Formula	Space group	experiment	Theory	Remark	Energy of formation [eV per atom]
tetragonal PbMg2Ba	P4/mmm, tetragonal	-	LAK	-	-0.05
hexagonal PbSe	P6_3/mmc, hexagonal	PbSe (Fm-3m): formation enthalpy = -98.5 kJ/mol (298.15 K, mean of electrochemical cell and calorimetry values)	MACE-MPA-0 (machine-learned potential)	-	-0.48
CaNaO2	P4/mmm	-	DFT (LDA)	doubtful: it includes the strain energy of another functional's geometry	-2.04
monoclinic Ni2PdCoSi8	Cm, monoclinic	-	PET-OMat-S (machine-learned potential)	-	-0.35
tetragonal BiAuCs2Br6	P4/mmm, tetragonal	-	MACE-MPA-0 (machine-learned potential)	-	-1.18
cubic CoRh	Pm-3m, cubic	-	DFT-PBE	-	0.16
orthorhombic PbMn5Er12	Immm, orthorhombic	-	DFT-PBE	-	-0.03
In2Ga3AlN6	P3m1	-	SevenNet-l3i5 (machine-learned potential)	-	-0.40